First-principles data

At the PET-MAD (a learned potential) level, a Σ3(112) grain boundary in Cu with O in hole 1 and O in hole 2 shows a segregation energy per defect of -0.847 eV, a boundary energy γ of -1.08 J/m2 and an excess volume of 0.994 angstrom. According to PET-MAD (a learned potential), a (10-12) grain boundary in Ru, second form, with S in hole 1 has a segregation energy per defect of -2.43 eV, a boundary energy γ of 0.41 J/m2 and an excess volume of 0.270 angstrom. At the PET-MAD (a learned potential) level, a Σ13(134) boundary in molybdenum with oxygen occupying interstice 3, the host atom at the loose site replaced by carbon and the one at the tight site removed shows a segregation energy per defect of -1.02 eV, a boundary energy γ of 1.47 J/m2 and an excess volume of 1.44 angstrom. At the PET-MAD (a learned potential) level, a Σ5(310) grain boundary in molybdenum with one carbon atom in interstice 2 and another replacing the host atom at the spacious site, in a 3-fold supercell shows a segregation energy per defect of 0.000861 eV and an excess volume of 0.385 angstrom. At the DFT (r2SCAN) level, a Σ9(114) grain boundary in Ir with its roomy atom taken out and its tight atom taken out, in a 2-fold cell shows a segregation energy per defect of -0.0823 eV, a boundary energy γ of 2.44 J/m2, an excess volume of 0.592 angstrom and an area-specific resistance (ASR) of 0.6781 fΩ m². According to PET-MAD (a learned potential), Rh Σ5(210) GB + Si_i (site 1) + Rh vacancy (loose site) has a segregation energy per defect of -0.891 eV and an excess volume of 1.70 angstrom. At the DFT (r2SCAN) level, a Σ7(123) grain boundary in Mo with S in hole 1 and S for its roomy atom shows a segregation energy per defect of -2.07 eV, a boundary energy γ of -1.54 J/m2, an excess volume of 1.78 angstrom and an area-specific resistance (ASR) of 1.660 fΩ m². At the DFT (r2SCAN) level, a Σ9(221) CSL boundary in Ir with Si inserted interstitially at site 1 shows a segregation energy per defect of -0.856 eV, a boundary energy γ of 0.651 J/m2, an excess volume of 0.710 angstrom and an area-specific resistance (ASR) of 0.6883 fΩ m².